Simulation summary

At the r²SCAN+rVV10 level, NiAs-type FeS shows a maximum local moment m_max of 3.23 μB, a μ_0M of 0.00 T and an energy gain of the FM state over the most stable alternative spin configuration of -147 meV per magnetic atom. Experiment gives it an ordered moment of 4 μB (NiAs type, for Fe). According to r²SCAN+rVV10, ZnGaSe2 (space group Pnnm, #58) has a net spin moment of 0.00 μB per atom. According to r²SCAN+rVV10, Au2IrWSe6 (space group P-1, #2) has a V/N of 23.0 Å³ per atom. At the r2SCAN level, In5C3 (space group P-3) shows a calculated VBM–CBM gap of 0.00 eV.